## Ga₄AlInN₄SbP [#8]
r²SCAN results
density: 5.730 g cm⁻³
avg. NN distance rNN: 2.069 Å
a-axis lattice constant: 6.020 Å
lattice parameter b: 11.04 Å
unit-cell edge length c: 6.031 Å
interaxial angle β in the conventional cell: 114.4 deg